First-principles data

When CaO2(001) covered by Te(10-10) is calculated with r2SCAN+rVV10, the work of separation is 0.272 J/m², the shortest distance across is 2.95 Å and the interface dipole is 0.244 eV. We ran r2SCAN+rVV10 on the LiTaO3(10−10)–Pt(111) interface (remark: this method failed a lab check: a work of adhesion's change between two substrates) and found that its work of separation is 1.24 J/m², its work of adhesion (at most twice the metal's surface energy) is 1.24 J/m² and its contact angle is 114 degrees. When PrAlO3(11-20) covered by Nb3Te4(10-10), fit 2 is calculated with r2SCAN+rVV10 (remark: this method failed a lab check: work of separation), the work of separation is 1.40 J/m². When LaTe(100) covered by YPt3(100) is calculated with r2SCAN+rVV10, the work of separation is 2.82 J/m², the shortest distance across is 2.65 Å and the contact potential is 2.53 eV. When GaAs(110) covered by KI(110) is calculated with r2SCAN+rVV10, the work of separation is 0.264 J/m², the shortest distance across is 2.91 Å and the interface dipole is -1.43 eV. We ran r2SCAN+rVV10 on two-layer PbBi2S4 (remark: this method failed a lab check: work of separation) and found that its work of separation is 0.279 J/m². We ran r2SCAN+rVV10 on Ga3PO7(11-20) covered by SrSn(010), fit 2 (remark: this method failed a lab check: work of separation) and found that its work of separation is 1.92 J/m². We ran r2SCAN+rVV10 on the KCl(001)–Rh(001) interface (remark: this method failed a lab check: a work of adhesion's change between two substrates) and found that its work of separation is 0.590 J/m², its work of adhesion (at most twice the metal's surface energy) is 0.594 J/m² and its contact angle is 144 degrees. When NbGa3(001) covered by Na(100) is calculated with r2SCAN+rVV10, the work of separation is 1.08 J/m², the shortest distance across is 2.88 Å and the contact potential is -1.96 eV. When TiC(100) covered by TaSi2(10-10) is calculated with r2SCAN+rVV10, the work of separation is 2.74 J/m², the shortest distance across is 1.93 Å and the contact potential is -0.790 eV. We ran r2SCAN+rVV10 on RbCaF3(110) covered by ScPt(110), fit 4 (remark: this method failed a lab check: work of separation) and found that its work of separation is 1.12 J/m². We ran r2SCAN+rVV10 on Ag(111) covered by CuS(0001) and found that its work of separation is 1.41 J/m², its shortest distance across is 2.58 Å and its contact potential is 1.21 eV.